Compound & Space group & System & Method & Lowest zone-center optical phonon frequency (negative if imaginary) [1/cm] \\
\hline
Hf3S2SeTe3 & R3 & - & rVV10 & 58.50 \\
Nb$_{2}$Co & I4/mcm, No. 140 & - & PET-OMAD-S (machine-learned potential) & 122.8 \\
In$_{3}$Al$_{2}$P$_{3}$As$_{2}$ & R3m, No. 160 & at 6 GPa & DFT-r2SCAN & 33.17 \\
cubic perovskite BaOsO$_{3}$ & - & at 12 GPa & DFT-PBEsol & 133.1 \\